- fluorinated (1̄11) facet of m-HfO₂ (θ_F = 18.3 nm⁻²), surface F atom (bonded to 2 Hf; 0.4 Å below the adsorbate-free surface's top heavy atom; one of 2 alike) beside adsorbed atomic O, surface coverage 0.76 nm⁻²: r2SCAN on r2SCAN+rVV10 geometries (remark: the surface is metastable, as it has a lower form; a bond of the surface opens) initial-state Bader charge of F (no core hole) -0.71 e, QTAIM charge of F in the presence of the core hole, including the hole's charge 0.01 e, CLS_max − CLS_min for F 1s over like atoms (initial state) 0.48 eV
- bare bixbyite In2O3(111), F atom (in F5W; bonded to W; F-W 1.83 Å; one of 2 alike) of reacted WF6 (split into F5W (on In and O) and F (on In)), coverage 0.56 per nm²: r2SCAN on r2SCAN+rVV10 geometries (remark: other products may be lower) initial-state Bader charge of F (no core hole) -0.57 e